benzenamine adsorbed on clean TaC(100), associative (non-dissociative) adsorption at 0.78 nm⁻² by vdW-DF2 -> min. d(N–Ta), adsorbate N to surface Ta 2.49 Å